Calculated properties

Within r2SCAN+rVV10, the reaction H2S(g) → S(surface) + H2(g) on S/Mo(110) with 14.3 S atoms nm⁻² adsorbed on the originally clean surface (cell area 0.84 nm²) (remark: this method missed its lab check; a rebuilt layer, which a real surface needn't reach) is found to have a mean ΔE_rxn from zero up to this coverage of -1.85 eV.
Within r2SCAN+rVV10, the reaction HF(g) → F(surface) + 1/2 H2(g) on F/W(110) with 10.6 F atoms nm⁻² adsorbed on the originally clean surface (cell area 0.85 nm²) (remark: this method missed its lab check) is found to have a mean ΔE_rxn from zero up to this coverage of -1.39 eV.
The reaction NH2(surface) + HBr(g) → Br(surface) + NH3(g) on β-phase Si3N4(0001) with 6.0 nm⁻² NH2 and 6.0 nm⁻² NH, with 2.0 nm⁻² NH2 exchanged for Br (cell area 1.50 nm²) was studied in r2SCAN+rVV10 (remark: not checked against measurements), where its mean ΔE_rxn from zero up to this coverage equals -0.44 eV and its average reaction energy from 0.7 per nm² to this coverage equals -0.45 eV.
Within r2SCAN+rVV10, the reaction HF(g) → HF(surface, split or whole) on fluorinated α-Al2O3(0001) (15.3 bridging F/nm²) after adsorption of 2.9 HF/nm² (cell area 1.37 nm²) (remark: not checked against measurements; a rebuilt layer, which a real surface needn't reach) is found to have a mean ΔE_rxn from zero up to this coverage of -0.64 eV and an average reaction energy from 1.5 per nm² to this coverage of -0.73 eV.
Within r2SCAN+rVV10, the reaction 1/2 H2(g) → H(surface) on H/Cu(100) with 23.7 H atoms nm⁻² adsorbed on the originally clean surface (cell area 1.01 nm²) (remark: this method missed its lab check; a rebuilt layer, which a real surface needn't reach) is found to have a mean ΔE_rxn from zero up to this coverage of -0.06 eV and an average reaction energy from 15.8 per nm² to this coverage of 0.17 eV.
Within HSE06//r2SCAN+rVV10, the reaction O(surface) + F2(g) → 2 F(surface) + 1/2 O2(g) on α-cristobalite SiO2(101) (initially 4.9 F/nm²) after 3.7 (O → 2 F) exchanges per nm² (cell area 1.63 nm²) (remark: not checked against measurements) is found to have a mean ΔE_rxn from zero up to this coverage of -3.87 eV.
Within RPBE//r2SCAN+rVV10, the reaction O(surface) + 2 HF(g) → 2 F(surface) + H2O(g) on initially clean anatase TiO2(101) after substitution of 5.2 O atoms per nm², each by 2 F (cell area 1.16 nm²) (remark: not checked against measurements) is found to have a mean ΔE_rxn from zero up to this coverage of -1.05 eV and an average reaction energy from 3.4 per nm² to this coverage of -1.04 eV.
The reaction 1/2 F2(g) → F(surface) on initially bare GaN(10-10), after adsorbing 18.3 F per nm² (0.99 nm² cell) was studied in RPBE//r2SCAN+rVV10 (remark: not checked against measurements; a rebuilt layer, which a real surface needn't reach), where its mean ΔE_rxn from zero up to this coverage equals -2.84 eV and its average reaction energy from 12.2 per nm² to this coverage equals -2.59 eV.
Within rev-vdW-DF2//r2SCAN+rVV10, the reaction HBr(g) → Br(surface) + 1/2 H2(g) on initially bare Ag(100), after adsorbing 3.0 Br per nm² (1.33 nm² cell) (remark: r2SCAN+rVV10 missed its lab check) is found to have a mean ΔE_rxn from zero up to this coverage of -1.30 eV.
The reaction H2S(g) → S(surface) + H2(g) on initially bare Ru(0001), after adsorbing 5.3 S per nm² (0.76 nm² cell) was studied in rev-vdW-DF2//r2SCAN+rVV10 (remark: r2SCAN+rVV10 missed its lab check), where its mean ΔE_rxn from zero up to this coverage equals -2.55 eV.
The reaction 1/2 H2(g) → H(surface) on initially bare diamond(100), with symmetric dimers (2×1), after adsorbing 19.8 H per nm² (1.01 nm² cell) was studied in rev-vdW-DF2//r2SCAN+rVV10 (remark: r2SCAN+rVV10 missed its lab check on metals; a rebuilt layer, which a real surface needn't reach; r2SCAN+rVV10's magnetism here may be an artefact), where its mean ΔE_rxn from zero up to this coverage equals -1.46 eV and its average reaction energy from 15.8 per nm² to this coverage equals 0.20 eV.
The reaction N(g) → N(surface) on N/Ir(111) with 7.9 N atoms nm⁻² adsorbed on the originally clean surface (cell area 0.76 nm²) was studied in RPBE//r2SCAN+rVV10 (remark: r2SCAN+rVV10 missed its lab check), where its mean ΔE_rxn from zero up to this coverage equals -4.47 eV.